the neutral complex [Hf(C5H7O2)(OH)3(H2O)] in water (octahedral, singlet, ligand bound by 2 carbonyl O; ligand, in any protonation state: acetylacetonate) was studied in B3LYP-D4/C-PCM with 12 explicit outer waters, where its mean bond length from Hf to the ligand's carbonyl O equals 2.176 Å, its average Hf–OH bond length equals 2.037 Å, its average Hf–O distance to the coordinated water molecules equals 2.275 Å, its number of H-bonds donated to outer-shell waters equals 4 and its total number of HBs accepted from the outer solvating waters equals 6.